First-principles data

dehydrated amorphous SiO$_{2}$ with strained, exposed Si sites and 1.4 free OH/nm², C atom (bonded to 2 H and 2 C; one of 2 alike) of intact adsorbed BuNH2, θ = 0.69 nm⁻² by r2SCAN ΔSCF on r2SCAN+rVV10 geometries (remark: not checked against measurements; one small patch, and a learned potential made the glass; the surface is metastable, as it has a lower form) -> core-level C 1s binding-energy shift (relative to C bonded to 2 H and 2 C in gaseous BuNH2, 1.52 and 1.52 Å from its heavy neighbours) 0.27 eV, initial-state part of the C 1s shift (relative to C bonded to 2 H and 2 C in gaseous BuNH2, 1.52 and 1.52 Å from its heavy neighbours) 0.95 eV, final-state (screening) part of the C 1s shift (relative to C bonded to 2 H and 2 C in gaseous BuNH2, 1.52 and 1.52 Å from its heavy neighbours) -0.68 eV
bare (0001)-oriented ruthenium surface, C atom (in C2H5N; bonded to 3 H and N) of the adsorbed product of the step NMe2* → MeN=CH2* + H* (earlier: NMe2 is adsorbed alone), θ = 0.99 nm⁻² by r2SCAN ΔSCF on r2SCAN+rVV10 geometries (remark: not checked against measurements; the product may have lower forms) -> core-level C 1s binding-energy shift (relative to C bonded to 3 H and N in gaseous HNMe2, after adding the adsorbate-free surface's work function) -1.41 eV, initial-state part of the C 1s shift (relative to C bonded to 3 H and N in gaseous HNMe2, after adding the adsorbate-free surface's work function) 1.40 eV, final-state (screening) part of the C 1s shift (relative to C bonded to 3 H and N in gaseous HNMe2, after adding the adsorbate-free surface's work function) -2.81 eV
Ir(111), with a quarter layer of O in fcc hollows (2×2), C atom (in C2H3O; bonded to O and C, and to O of the surface) of reacted acetic acid (split into C2H3O (on Ir and O) and OH (on Ir)), coverage 0.98 per nm² by r2SCAN ΔSCF on r2SCAN+rVV10 geometries (remark: not checked against measurements; other products may be lower) -> C 1s XPS chemical shift vs. C bonded to 2 O and C in AcOH vapor with the adsorbate-free substrate's work function added -2.49 eV, initial-state C 1s CLS vs C bonded to 2 O and C in AcOH(g), with the adsorbate-free surface work function Φ added 1.08 eV, final-state contribution ΔE$_{final}$ to the C 1s BE shift from C bonded to 2 O and C in gaseous AcOH (vacuum-referenced by adding the adsorbate-free surface's work function) -3.57 eV
bare amorphous Al2O3, C atom (in C2H6Al; bonded to 3 H and Al) of reacted AlMe3 (split into C2H6Al (on Al and O) and CH3 (on Al)), coverage 0.90 per nm² by r2SCAN ΔSCF on r2SCAN+rVV10 geometries (remark: not checked against measurements; one small patch, and a learned potential made the glass; other products may be lower) -> C 1s core-level shift (CLS) referenced to C coordinated by 3 H and Al in the free AlMe3 molecule 0.31 eV, C 1s core-electron binding-energy shift excluding final-state relaxation, relative to C coordinated by 3 H and Al in gas-phase AlMe₃ 1.05 eV, final-state (screening) part of the C 1s shift (relative to C bonded to 3 H and Al in gaseous AlMe3) -0.74 eV
bare (110)-oriented molybdenum surface, C atom (in CH2O; bonded to 2 H and O, and to 2 Mo of the surface) of the adsorbed product of the step OMe* → H2C=O* + H* (earlier: OMe is adsorbed alone), θ = 0.89 nm⁻² by PBEsol ΔSCF on r2SCAN+rVV10 geometries (remark: not checked against measurements; the product may have lower forms) -> core-level C 1s binding-energy shift (relative to C bonded to 3 H and O in gaseous MeOH, after adding the adsorbate-free surface's work function) -2.34 eV
OH-terminated amorphous HfO$_{2}$ (6.7 OH nm⁻²), C atom (bonded to 3 H and C; the lower in binding energy of 2 such) of intact adsorbed iPrOH, θ = 0.84 nm⁻² by r2SCAN ΔSCF on r2SCAN+rVV10 geometries (remark: not checked against measurements; one small patch, and a learned potential made the glass) -> core-level C 1s binding-energy shift (relative to C bonded to 3 H and C in gaseous iPrOH) -1.01 eV, initial-state part of the C 1s shift (relative to C bonded to 3 H and C in gaseous iPrOH) 0.19 eV, final-state (screening) part of the C 1s shift (relative to C bonded to 3 H and C in gaseous iPrOH) -1.20 eV
unpassivated silicon (100) in the p(2×2) tilted-dimer structure, C atom (bonded to F and 2 C, and to Si of the surface; one of 2 alike) of intact adsorbed hexafluorobutadiene, θ = 0.85 nm⁻² by r2SCAN ΔSCF on r2SCAN+rVV10 geometries (remark: not checked against measurements) -> core-level C 1s binding-energy shift (relative to C bonded to 2 C and F in gaseous C4F6) -3.02 eV, initial-state part of the C 1s shift (relative to C bonded to 2 C and F in gaseous C4F6) -0.12 eV, final-state (screening) part of the C 1s shift (relative to C bonded to 2 C and F in gaseous C4F6) -2.90 eV
bare NiAl(110), C atom (in a molecule with no bond to the surface; bonded to H, 2 C and Ru; one of 8 alike) of intact adsorbed Ru(EtCp)2, coverage 1.08 per nm² by RPBE ΔSCF on r2SCAN+rVV10 geometries (remark: not checked against measurements; the hole is probably overscreened in this small cell) -> C 1s core-level shift (CLS), vacuum-aligned by adding the adsorbate-free surface's work function, referenced to C bonded to H, 2 C and Ru in an isolated Ru(EtCp)2 molecule (heavy-neighbour distances 1.43, 1.43 and 2.18 Å) -0.91 eV
hydroxylated monoclinic ZrO2(-111), with 4.5 bridging OH per nm², C atom (in C6H5S; bonded to 2 C and S) of reacted PhSH (split into C6H5S (on Zr) and H (on O)), coverage 0.75 per nm² by PBEsol ΔSCF on r2SCAN+rVV10 geometries (remark: not checked against measurements; other products may be lower) -> core-level C 1s binding-energy shift (relative to C bonded to 2 C and S in gaseous PhSH) -1.65 eV
ordered Hf$_{0.5}$Zr$_{0.5}$O$_{2}$ [#7], carbon–carbon defect pair (C$_{O}$–C$_{O}$), polar orthorhombic phase, Hf and Zr in alternate (001) planes, charge -2, on the O site with 2 Hf at 2.12 to 2.24 Å and 2 Zr at 2.15 to 2.26 Å and the O site with 2 Zr at 2.03 to 2.16 Å and 1 Hf at 2.13 Å, atom: C with 1 C at 1.52 Å, 2 Hf at 2.15 to 2.24 Å and 2 Zr at 2.16 to 2.29 Å, part of the defect by HSE06 ΔSCF on r2SCAN geometries (remark: such values missed their lab check) -> ΔE$_{B}$(C 1s) relative to C_O (q = -2) 1.63 eV
bare Pnma-NiSi(010) (shortest cell edge along b), C atom (bonded to H and 2 C, and to Si of the surface; one of 3 alike) of intact adsorbed aniline, θ = 0.89 nm⁻² by r2SCAN ΔSCF on r2SCAN+rVV10 geometries (remark: not checked against measurements; the thin slab distorts; the surface is metastable, as it has a lower form) -> ΔBE(C 1s) vs. C bonded to H and 2 C in C6H5NH2(g) (heavy-neighbor distances 1.39 and 1.40 Å, adsorbate-free surface work function added) -0.33 eV, initial-state part of the C 1s shift (relative to C bonded to H and 2 C in gaseous aniline, 1.39 and 1.40 Å from its heavy neighbours, after adding the adsorbate-free surface's work function) 1.95 eV, final-state (screening) part of the C 1s shift (relative to C bonded to H and 2 C in gaseous aniline, 1.39 and 1.40 Å from its heavy neighbours, after adding the adsorbate-free surface's work function) -2.28 eV
pristine RuAl (110) facet, C atom (in C6H18N3Sn; bonded to 3 H and N; C-N 1.44 Å; one of 5 alike) of reacted Sn(NMe2)4 (split into C6H18N3Sn (on Al and Ru) and C2H6N (on Al and Ru)), θ = 1.00 nm⁻² by RPBE ΔSCF on r2SCAN+rVV10 geometries (remark: not checked against measurements; other products may be lower) -> work-function-corrected C 1s binding energy shift (adsorbate-free surface Φ added) from C bonded to 3 H and N in tetrakis(dimethylamido)tin(IV) vapour -1.24 eV
bare amorphous InGaZnO4, C atom (in C2H5; bonded to 2 H and C, and to In of the surface) of reacted ZnEt2 (split into C2H5Zn (on O) and C2H5 (on In)), coverage 0.86 per nm² by PBEsol ΔSCF on r2SCAN+rVV10 geometries (remark: not checked against measurements; one small patch, and a learned potential made the glass; other products may be lower) -> core-level C 1s binding-energy shift (relative to C bonded to 2 H, C and Zn in gaseous ZnEt2) 0.29 eV
Si-terminated bare CoSi$_{2}$(111) surface (outermost trilayer Si-Co-Si), C atom (bonded to H, 2 C and Hf; one of 5 alike) of intact adsorbed HfCp(NMe2)3, θ = 0.91 nm⁻² by r2SCAN ΔSCF on r2SCAN+rVV10 geometries (remark: not checked against measurements; the hole is probably overscreened in this small cell; a charge-transfer final state, so the main line may lie higher) -> core-level C 1s binding-energy shift (relative to C bonded to H, 2 C and Hf in gaseous HfCp(NMe2)3, after adding the adsorbate-free surface's work function) 0.54 eV, final-state (screening) part of the C 1s shift (relative to C bonded to H, 2 C and Hf in gaseous HfCp(NMe2)3, after adding the adsorbate-free surface's work function) -1.61 eV